Computed values

diamond cubic Si [No. 227], Pt–H defect pair ($\mathrm{Pt_{Si}}$–$\mathrm{H_{i}}$), charge 0, spin 1/2, about Cs symmetry, nucleus: Si with 4 Si at 2.35 to 2.36 Å, 5.94 Å from the atom with the most spin, mean of 2 alike; r²SCAN on HSE06 geometries; atomic spin population (Voronoi partitioning): 0.033 electrons